Simulation summary

compound  space group  case  functional  remark  specific surface energy [J/m2]
trigonal MgInVCl₆(112̄0) surface  #149  film thickness 9.5 Å  r²SCAN  doubtful: the reference from which the result counts may be unsound  0.17
monoclinic YNiAu(001) surface  #14  film thickness 3.4 Å  r2SCAN+rVV10  -  1.72
monoclinic CdHgZn₃Te₅(010) surface  #8  film thickness 8.8 Å  r²SCAN  -  0.26
orthorhombic Pd₅In₂Ge(100) surface  #55  film thickness 5.6 Å  GGA-PBEsol  -  1.21
monoclinic Ti₈C₃N₂(110) surface  #12  film thickness 15.4 Å  GAM  doubtful: it includes the strain energy of another functional's geometry  2.34
Cd2Zn2Se3Te  R3m  (11-20) surface, 10.5 Å film  r²SCAN  -  0.32
rhombohedral Ir₃Cu₂(101̄1) surface  #166  film thickness 9.2 Å  HSE  doubtful: it includes the strain energy of another functional's geometry  2.58
tetragonal Au₅Cu₃(110) surface  #123  film thickness 8.0 Å  AM05  doubtful: it includes the strain energy of another functional's geometry  1.58
trigonal TaMo₂N₃(101̄0) surface  #162  film thickness 8.6 Å  r²SCAN  -  2.66
half-Heusler ZrNiBi(110) surface  -  film thickness 8.8 Å  r2SCAN+rVV10  -  1.11
rhombohedral InAl₃BAs₅(112̄0) surface  #160  film thickness 3.9 Å  HISS  doubtful: it includes the strain energy of another functional's geometry  0.49
tetragonal Ru₂CoNiAl₄(100) surface  #139  film thickness 6.2 Å  r²SCAN  -  2.25
cubic La₂InGa(110) surface  #225  film thickness 8.1 Å  HSE12  doubtful: it includes the strain energy of another functional's geometry  0.95
orthorhombic SrAg₂InGa(010) surface  #44  film thickness 6.7 Å  rMS-RPBEl  doubtful: it includes the strain energy of another functional's geometry  0.72
rhombohedral Ti₂Pt₃Cu₃(101̄0) surface  #155  film thickness 6.1 Å  HSE  doubtful: it includes the strain energy of another functional's geometry  1.94
orthorhombic Ra₂AuO₃(001) surface  #71  film thickness 13.4 Å  PET-MAD-S 1.6 (machine-learned potential)  -  0.41
cubic VWMoRu(110) surface  #216  film thickness 10.8 Å  r2SCAN+SOC  -  2.91
Ba2SrAu6  P6/mmm  (10-10) surface, 14.3 Å film  HISS  doubtful: it includes the strain energy of another functional's geometry  0.68
Fr2Zn2Te3  C2/m  (010) surface, 11.2 Å film  PBEsol+U  doubtful: it includes the strain energy of another functional's geometry  0.18
orthorhombic Ag₂Se (silver selenide)  #62  (001) surface plane, film thickness 13.8 Å  GGA-PBEsol  -  0.36
tetragonal MoPt₃(100) surface  #139  film thickness 5.8 Å  r²SCAN  -  2.55
monoclinic TaV₂N(001) surface  #12  film thickness 11.2 Å  GGA-PBEsol  -  3.81
alpha2-trititanium aluminide(101̄1) surface  -  film thickness 10.1 Å  HISS  -  2.41
pyroxene-type iron metagermanate(001) surface  -  film thickness 10.0 Å  r²SCAN  -  1.17
orthorhombic NbV₂W₃Mo₆(010) surface  #65  film thickness 14.0 Å  MS-PBEl  doubtful: it includes the strain energy of another functional's geometry  3.69
TiMo3  Immm  (010) surface, 4.4 Å film  BEEF-vdW  doubtful: it includes the strain energy of another functional's geometry  2.68
orthorhombic ZrCoSi(010) surface  #62  film thickness 3.8 Å  SG4  doubtful: it includes the strain energy of another functional's geometry  2.66
tetragonal FePt₂(001) surface  #141  film thickness 11.5 Å  MEAM (force field)  -  2.69
monoclinic Sc₃PTe(010) surface  #11  film thickness 7.8 Å  GGA-PBEsol  -  1.38
Rh2NiGe  Fm-3m  (110) surface, 4.2 Å film  SOGGA  doubtful: it includes the strain energy of another functional's geometry  2.06
monoclinic TiSi₃C₄(010) surface  #8  film thickness 7.8 Å  PET-OMat-S+D3(BJ) (machine-learned potential)  -  2.49
cubic HfIrSn(110) surface  #216  film thickness 8.9 Å  mBEEF  doubtful: it includes the strain energy of another functional's geometry  1.67